Calculated properties

KNaSe [Pnma]
functional: an independent-particle absorption spectrum (r2SCAN, shifted to HSE06's gap)
photovoltaic efficiency limit for an absorber thickness of 50 nm: 1.4 %
calculated absorption onset relative to the band gap: 0.06 eV